[rev-vdW-DF2//r2SCAN+rVV10] OH-terminated amorphous Al2O3 (7.2 OH nm⁻²), reaction O-H* + Mo(MeCp)(CO)2(NO) → O-Mo(CO)2(NO)* + MeCpH (Mo(MeCp)(CO)2(NO) = dicarbonyl(methylcyclopentadienyl)(nitrosyl)molybdenum) at a full inhibitor layer of (dimethylamino)trimethylsilane (bound by SiMe3(NMe2) + H* → SiC3H9* + C2H7N; 2.7 per nm²), less one molecule per cell,, 1.11 nm² supercell (remark: not checked against measurements; an unconfirmed saddle; one patch of a glass that a learned potential made; the slab has a lower form): saddle-point energy relative to the isolated reactants = 0.97 eV, reaction barrier from the adsorbed state = 1.64 eV, ΔETS, inhibited minus uninhibited surface, each at its best site = 0.66 eV
[r2SCAN+rVV10] one molybdenum atom on a suspended hexagonal BN single layer with a four-atom nanopore centred on a missing N site, its three neighbours also missing, at its landing site (remark: this method missed its lab check): out-of-plane distance from the centre plane of the sheet = 0.02 Å
[rev-vdW-DF2] reaction Mo(N(CH3)2)2(NH3)* → Mo(HN(CH3)2)(N(CH3)2)(NH2)* on Mo/N-terminated β-Mo2N(001) (remark: close to its periodic image, so may depend on the cell's size; further bonds break past the saddle): d(N–H) at the transition state for the bond being cleaved = 1.43 Å, dTS(N-H), forming bond = 1.22 Å, magnitude of the imaginary frequency at the transition state in the rigid-slab approximation = 841 1/cm, q_Bader(ads) at the TS = -0.32 e, E_ZPE(TS) − E_ZPE(IS) = -0.14 eV
[optB88-vdW//rev-vdW-DF2] reaction Al(acac)(CH3)* → Al(acac)* + CH3* on Rh(111), acac: acetylacetonate (remark: this method puts whole depositions too far uphill): surface reaction energy ΔE, each adsorbate in its own cell = 0.37 eV
[RPBE//r2SCAN+rVV10] alpha-cristobalite SiO2 (101) surface, single silanol coverage 4.9 /nm², reaction O-Zr(NEtMe)3* + H2O → O-Zr(NEtMe)2(OH)* + HNEtMe (co-reactant's ligand exchange; following O-H* + Zr(NEtMe)4 → O-Zr(NEtMe)3* + HNEtMe; the grafted Zr is bonded to one O and one OH of the surface), 1.63 nm² surface cell (remark: not checked against measurements): adsorption energy prior to reaction, negative for binding = -0.27 eV, overall reaction energy, from separated reactants to separated products = -1.20 eV
[LAK on r2SCAN geometries] amorphous InGaZnO4 quenched at 3 K/ps, In atom (bonded to 6 O; 2.83 Å from the defect) at an O vacancy holding two H (charge +2; as one H on metal and a hydroxyl; the missing O was bonded to 1 In, 1 Ga and 2 Zn; nearest metals Ga at 1.9 Å, Zn at 2.1 Å, Zn at 2.5 Å, In at 2.6 Å and Ga at 3.5 Å) (remark: such values missed their lab check, which had only other elements; a learned potential made the glass; includes a lasting rearrangement of the glass): C_Q(¹¹⁵In) = 95 MHz
[r2SCAN+rVV10] hexafluoroacetylacetone (enol) adsorbed on Ru(0001), with a full layer of H in fcc hollows, coverage 0.99 per nm², intact (remark: not checked against measurements): electronic adsorption energy ΔE_ads, exothermic negative = -0.68 eV
[r2SCAN on HSE06 geometries] silicon-I, Al–C complex (Al_Si–C_i), charge 0, spin 1/2, about C2v symmetry, nucleus: Si with 1 C at 1.82 Å and 3 Si at 2.33 to 2.46 Å, 1.82 Å from the atom with the most spin, mean of 2 alike (remark: the isotropic part lacks core polarization): isotropic part of the ²⁹Si hyperfine tensor = 31.3 MHz, axial component b of the ²⁹Si hyperfine tensor (A∥ = a + 2b) = -0.68 MHz
[r2SCAN ΔSCF on r2SCAN+rVV10 geometries] bare NiSi(010), in the setting Pnma, whose b is the shortest axis, Cl atom (in CH3Cl2Si; bonded to Si, and to Ni of the surface) of reacted SiMeCl3 (split into CH3Cl2Si (on Ni and Si) and Cl (on Si)), coverage 0.89 per nm² (remark: its lab check passed, but had no case like this; the thin slab distorts; the surface is metastable, as it has a lower form; other products may be lower): Cl 2p3/2 core-level binding energy (CLBE, Fermi-level reference, aligned to one measured peak) = 199.54 eV
[LAK on r2SCAN geometries] indium zinc oxide (amorphous, 5 In per 1 Zn), O atom (neighbours Zn at 1.99 Å (which has 4 O), In at 2.15 Å (6 O), In at 2.20 Å (5 O), In at 2.31 Å (6 O); 2.74 Å from the defect) at an O vacancy holding two H (charge +1; as two H on metals; the missing O was bonded to 4 In and 1 Zn; nearest metals Zn at 1.9 Å, In at 2.4 Å, In at 2.6 Å, In at 2.8 Å and In at 2.8 Å) (remark: a learned potential made the glass; the structure isn't a minimum in HSE06; this form is never the stable one in HSE06): A_iso(¹⁷O) = -14.6 MHz, smallest-magnitude ¹⁷O A-tensor principal component = -5.5 MHz, intermediate-magnitude ¹⁷O A-tensor principal component = -5.5 MHz, ¹⁷O hyperfine coupling Azz (largest-magnitude principal value) = -32.9 MHz
[r2SCAN meta-GGA] 3C polytype of SiC (F-43m) with aluminum substituting for 3.12% of the carbon at a dopant density of 1.5×10²¹ cm⁻³, periodically doped with neutral impurities, r2SCAN cell parameters from before doping, excluding SOC (remark: not checked against measurements; the valence band edge is ill-defined): calculated mean energy of the lowest majority-spin impurity band in the gap (above the valence band edge) = 0.70 eV, calculated bottom of the lowest majority-spin impurity band in the gap (above the valence band edge) = 0.53 eV, calculated top of the lowest majority-spin impurity band in the gap (above the valence band edge) = 1.18 eV, occupied fraction of the lowest majority-spin defect band in the energy gap = 100 %, share on Al of the lowest majority-spin impurity band in the gap = 20 %, share on Al's neighbors of the lowest majority-spin impurity band in the gap = 32 %
[scalar-relativistic r2SCAN] isolated neutral Y–Re diatomic system, most stable electronic state found, plus sign indicates excess positive charge on the Re side: μ at 1.4 Å separation = -0.76 D, μ at 1.5 Å separation = -1.28 D, μ at 1.6 Å separation = -1.84 D, μ at 1.8 Å separation = -4.71 D, μ at 2 Å separation = -3.54 D, μ at 2.2 Å separation = -4.10 D